We ran DFT (PBEsol) on KAuS2 (P4/mbm) (remark: without LO-TO splitting) and found that its highest Γ-point phonon frequency is 329 cm-1.